{"formula": "NaLiPbF6", "sg": "P-31c, no. 163", "xc": "r²SCAN shifted to the HSE06 gap", "index of refraction at 589 nm for light polarized perpendicular to the c-axis": 1.52, "n_c(589 nm)": 1.48}
{"formula": "SrSmCuSe3", "sg": "Cmcm, no. 63", "xc": "r²SCAN+rVV10 shifted to the HSE06 gap", "refractive index in the long-wavelength limit": 2.60, "high-frequency relative permittivity": 6.75, "refractive index at 589 nm": 2.84, "static electronic birefringence": 0.081, "birefringence Δn at 589 nm": 0.101, "E_onset (direct absorption, α = 1/μm) [eV]": 2.42}